DFT results

1. bare Cu(100) surface, band of the rock of CH3 bonded to N (mixed with the antisymmetric N-C stretch of CH3 bonded to N; the 4th highest in wavenumber of 4 such; one mode per cell) at the reacting site after the step SiMe3(NMe2) → SiMe3* + NMe2*, 1.0 nm² cell: r2SCAN+rVV10 (remark: such values missed their lab check in r2SCAN+rVV10; the product may have lower forms) ν̃_harm 1033 1/cm, harmonic frequency with H replaced by D 807 1/cm
2. zinc-blende gallium(III) arsenide, Be_{Ga}-O_{As} associate, charge -1, spin 1/2, about Cs symmetry, nucleus: Ga with 4 As at 2.45 to 2.46 Å, 4.05 Å from the atom with the most spin, mean of 2 alike: PBEsol on HSE06 geometries (remark: this charge is never the stable one) Voronoi spin population of the atom 0.024 electrons
3. amorphous InGaZnO4 with 6.9 OH/nm², band of the O-H stretch of hydrogen-bonded OH bonded to Ga and In (one mode per cell) at the reacting site after the step O-H* + O-MoO2Cl* → (O)2MoO2* + HCl (earlier: MoO2Cl2 binds at O-H and loses Cl as HCl), 1.2 nm² cell: GGA-PBEsol (remark: not checked against measurements; one small patch, and a learned potential made the glass; the product may have lower forms) infrared intensity per cell for polarization perpendicular to the surface 79 km/mol
4. gaseous PtBrF5: ωB97X-D3(BJ) electric dipole moment 6.27 D
5. gaseous CH3CH2NCH2, 10 Pa in 100 Pa of N2: unimolecular rate theory on PBE0-D3(BJ) (remark: the same calculation in ωB97M-V missed its lab check on main-group rates; faster routes may be missing) upper-limit log10 k_tot (k_tot in s⁻¹), single-step unimolecular dissociation, all channels, 100 °C -22.0, upper-limit log10 k_tot (k_tot in s⁻¹), single-step unimolecular dissociation, all channels, 200 °C -13.4, upper-limit log10 k_tot (k_tot in s⁻¹), single-step unimolecular dissociation, all channels, 300 °C -8.0, upper-limit log10 k_tot (k_tot in s⁻¹), single-step unimolecular dissociation, all channels, 400 °C -4.4, temperature where the upper bound to the summed rate of one-step unimolecular decomposition pathways equals 0.01 s⁻¹ 490 °C
6. Si3N4, recoiling N atom, β-Si3N4 structure, on a threefold axis, bonded to 3 Si, 182-atom cell at 0 K, kicked along [-0.96 1 -0.04 0.97], 15° from pointing at a bonded neighbour, on a line that passes 0.5 Å from the Si atom 1.7 Å ahead, one trajectory after a recoil of 42.8 eV: HSE06 on r2SCAN geometries (remark: not checked against measurements) excess potential energy ΔE_pot over the pristine lattice at the trajectory's highest-energy snapshot 34.59 eV
7. clean AlAs(001)-c(4×4)β, reaction Ga(C2H5)3(g) → Ga(C2H5)2* + C2H5* (dissociative adsorption) at the two atoms of one dimer (bare As and bare As), the dimer is the middle one of its block, 1.28 nm² cell: rev-vdW-DF2//r2SCAN+rVV10 (remark: r2SCAN+rVV10 missed its lab check on barriers) barrier height referenced to the adsorbed state 1.21 eV, ETS relative to separated reactants 0.47 eV, max(Ej − Ei) over all states i and later states j of the reaction path 1.21 eV
8. alpha-gallia, Ba_{Ga}: DD-RSH-CAM (remark: this method missed its lab check on levels) emission FWHM at room temperature for electron capture in charge state 0 0.78 eV
9. 5-atom Mn cluster supported on H-covered Ru(0001) (one full layer of H, all in fcc hollows), lowest form found, unreacted with the surface: r2SCAN+rVV10 (remark: this method missed its lab check; a larger cell may hold a lower, longer shape; rests on an intact structure that is metastable against reacting with the surface) binding energy per atom relative to isolated adatoms (positive = bound) 0.39 eV, E_detach (one atom to an isolated adatom) 0.52 eV, binding energy per atom relative to free atoms (positive = bound) 3.01 eV, reaction energy for dissociation into adsorbed fragments of 3 and 2 atoms 0.78 eV
10. α-cristobalite SiO2 (101) with silanol number αOH = 4.9 nm⁻² (single silanols), Ge atom (in GeH3O3; bonded to 2 H and O, and to O of the surface) of the adsorbed product of the step O-GeH3* + O3 → O-GeH2(OOOH)* (earlier: Ge2H6 binds at O-H and loses GeH3 as GeH4; GeH3 = germyl), coverage 0.61 per nm²: HSE06 ΔSCF on r2SCAN+rVV10 geometries (remark: its lab check passed, but had no case like this; a 3p hole stands in for the 3d one; the product may have lower forms) Ge 3d5/2 binding energy (referenced to the vacuum level of the adsorbate-free surface, calibrated to one measured line) 37.75 eV
11. 3C-silicon carbide, N_{i}, 3C polytype, charge 0, C2v symmetry, local vibrational mode: the highest of 4, mainly a stretch of C-N: HSE06 at r2SCAN's lattice ν_harm 1348 1/cm
12. monoclinic (P21/c) ZrO2 with V on 6.25% of cation sites and N on 3.12% of anion sites, stress-free, one quasi-random Zr30V2O62N2 cell: HSE εr^S (static, mean) 20.1, minimum principal value of the static relative permittivity tensor at fixed strain 17.6, intermediate principal clamped static permittivity ε^S 21.3, highest principal component of the static clamped-strain permittivity 21.4